SrCaCuO$_{2}$I$_{2}$ (No. 63) | r2SCAN+U+rVV10 | computed band-gap energy: 1.0 eV
Ba$_{15}$V$_{32}$Sb$_{2}$O$_{83}$(SeO$_{3}$)$_{15}$ (No. 6) | HSE06 | computed band-gap energy: 1.9 eV